DFT results

[Zr(C2H4NO2)(OH)3(H2O)](aq), distorted octahedral, singlet, ligand bound by 1 amine N and 1 carboxyl O; ligand, in any protonation state: glycinate by B3LYP-D4/C-PCM with no outer waters -> bond length r(Zr–O) to the ligand's carboxyl group 2.161 Å, Zr–N_amine bond distance 2.405 Å, shortest Zr–OH bond length 1.996 Å, maximum Zr–O bond length to a hydroxide ligand 2.009 Å, length of the Zr–O(aqua) bond 2.377 Å